Simulation summary

ωB97M-V//ωB97X-D3(BJ) gives the dissociation of an isolated WCl5(NCO) molecule into WCl4(NCO) and Cl⁻ upon capture of a free electron (remark: not checked against measurements; far from the other functionals) a reaction threshold energy from thermochemistry at 0 K of -1.63 eV.
PBE0-D3(BJ)//ωB97X-D3(BJ) gives the gas-phase dissociative ionization e⁻ + GaMe2(NMe2) → GaMe2⁺ + NMe2 + 2 e⁻ (remark: not checked against measurements) a reaction threshold energy from thermochemistry at 0 K of 9.18 eV.
PBE0-D3(BJ)//ωB97X-D3(BJ) predicts that the gas-phase dissociative electron attachment e⁻ + SiMeCl3 → SiCl3 + CH3⁻ (remark: not checked against measurements) has a reaction threshold energy from thermochemistry at 0 K of 3.94 eV.
r²SCAN-D4//ωB97X-D3(BJ) predicts that the gas-phase dissociative ionization e⁻ + HfMe(NMe2) → Hf(NMe2)⁺ + CH3 + 2 e⁻ (remark: not checked against measurements; the spin-orbit correction may lower a closed shell slightly too much) has a reaction threshold energy from thermochemistry at 0 K of 8.83 eV.
B2GP-PLYP-D3(BJ)//ωB97X-D3(BJ) gives the reaction MoCl(CO)(g) + e⁻ → Mo(CO)⁻(g) + Cl(g) (remark: not checked against measurements; a ground state's spin is unsure) a reaction threshold energy from thermochemistry at 0 K of 4.11 eV.
B2GP-PLYP-D3(BJ)//ωB97X-D3(BJ) gives the gas-phase dissociative electron attachment e⁻ + BO → B + O⁻ (remark: not checked against measurements) a reaction threshold energy from thermochemistry at 0 K of 6.94 eV.
B2GP-PLYP-D3(BJ)//ωB97X-D3(BJ) predicts that the gas-phase ion-pair formation e⁻ + AcOMe → CH3C(O)OCH2⁺ + H⁻ + e⁻ (parent molecule: methyl acetate) (remark: not checked against measurements) has a reaction threshold energy from thermochemistry at 0 K of 10.72 eV.
ωB97M-V//ωB97X-D3(BJ) gives the reaction CuF(OH)(g) + e⁻ → Cu(OH)⁻(g) + F(g) (remark: not checked against measurements; the double hybrid and the other functionals disagree) a reaction threshold energy from thermochemistry at 0 K of 2.97 eV.
ωB97M-V//ωB97X-D3(BJ) predicts that the gas-phase DEA channel GaCl(NH2)2 + e⁻ → GaCl(NH2) + NH2⁻ (remark: not checked against measurements) has a reaction threshold energy from thermochemistry at 0 K of 3.09 eV.
PBE0-D3(BJ)//ωB97X-D3(BJ) gives the gas-phase dissociative electron attachment e⁻ + IrCp(C2Me2)(CO) → IrCp(CO)⁻ + MeC≡CMe (C2Me2: 2-butyne) (remark: not checked against measurements) a reaction threshold energy from thermochemistry at 0 K of 1.06 eV.
r²SCAN-D4//ωB97X-D3(BJ) gives the gas-phase ion-pair formation e⁻ + ZrEtCl2 → ZrEtCl⁺ + Cl⁻ + e⁻ (remark: not checked against measurements) a reaction threshold energy from thermochemistry at 0 K of 8.16 eV.
B2GP-PLYP-D3(BJ)//ωB97X-D3(BJ) gives the reaction SbOBr3(g) + e⁻ → SbOBr2⁻(g) + Br(g) (remark: not checked against measurements) a reaction threshold energy from thermochemistry at 0 K of -1.94 eV.